DFT results

iron niobium telluride (FeNbTe2) in P21/c, #14 by r²SCAN+rVV10 (remark: the magnetic order is undecided) -> largest site-resolved magnetic moment 2.52 μB, μ_0M 0.24 T, absolute DOS spin polarization at E_F 33 %, min(E_non-FM) − E_FM 1 meV per magnetic atom
potassium lithium silver fluoride (K2LiAgF6) in Fm-3m, #225 by r2SCAN -> largest site-resolved magnetic moment 0.95 μB, μ_0M 0.00 T, min(E_non-FM) − E_FM -13 meV per magnetic atom
RbMnClF4 in P4/mmm by r²SCAN+U -> largest site-resolved magnetic moment 2.49 μB, μ_0M 0.00 T, min(E_non-FM) − E_FM -8 meV per magnetic atom
CoSi(PO4)2 in C2, #5 by r2SCAN -> largest site-resolved magnetic moment 2.49 μB, μ_0M 0.00 T, min(E_non-FM) − E_FM -3 meV per magnetic atom
Sr3FeO5 in P-1 by r²SCAN+U -> largest site-resolved magnetic moment 3.04 μB, μ_0M 0.00 T, min(E_non-FM) − E_FM -5.3 meV per magnetic atom
NaCl-type GdS by r2SCAN -> largest site-resolved magnetic moment 7.03 μB, μ_0M 0.00 T, absolute DOS spin polarization at E_F 0.0 %, min(E_non-FM) − E_FM -52 meV per magnetic atom
Gd2O2Te in I4/mmm, #139 by r2SCAN -> largest site-resolved magnetic moment 6.85 μB, μ_0M 0.00 T, min(E_non-FM) − E_FM -5 meV per magnetic atom
nickel manganese oxide (Ni4MnO5) in I4/m, #87 by r²SCAN+rVV10 -> largest site-resolved magnetic moment 4.03 μB, μ_0M 0.00 T, min(E_non-FM) − E_FM -154 meV per magnetic atom
Li4Fe2Zr2O9 in Cmmm by r²SCAN+U -> largest site-resolved magnetic moment 3.94 μB, μ_0M 0.00 T, min(E_non-FM) − E_FM -185 meV per magnetic atom
NbTeSe in P63mc, #186 by r²SCAN+D4 (remark: the magnetic order is undecided) -> largest site-resolved magnetic moment 0.51 μB, μ_0M 0.13 T, absolute DOS spin polarization at E_F 60 %, min(E_non-FM) − E_FM 1 meV per magnetic atom
gadolinium molybdenum boride (GdMoB2) in Pnma, #62 by r2SCAN -> largest site-resolved magnetic moment 7.03 μB, μ_0M 1.58 T, absolute DOS spin polarization at E_F 6 %, min(E_non-FM) − E_FM 8 meV per magnetic atom
Y2Co9Ni6Cu2 in R-3m by r2SCAN -> largest site-resolved magnetic moment 1.89 μB, μ_0M 0.87 T, absolute DOS spin polarization at E_F 40 %, min(E_non-FM) − E_FM 121 meV per magnetic atom
barium iron oxide (Ba3FeO4) in R-3c, #167 by r²SCAN+U -> largest site-resolved magnetic moment 3.17 μB, μ_0M 0.00 T, min(E_non-FM) − E_FM -1 meV per magnetic atom
sodium chromium selenide (NaCr3Se5) in Cm, #8 by PBE -> largest site-resolved magnetic moment 2.89 μB, μ_0M 0.55 T, min(E_non-FM) − E_FM 1 meV per magnetic atom
iron nickel boride (FeNiB2) in Pmn21, #31 by r2SCAN -> largest site-resolved magnetic moment 1.90 μB, μ_0M 0.65 T, absolute DOS spin polarization at E_F 17 %, min(E_non-FM) − E_FM 4.1 meV per magnetic atom
iron tantalum oxide (FeTa2O6) in P42/mnm, #136 by r2SCAN -> largest site-resolved magnetic moment 3.46 μB, μ_0M 0.00 T, min(E_non-FM) − E_FM -3 meV per magnetic atom; vs experimental value: ordered moment 4.08 μB (for Fe)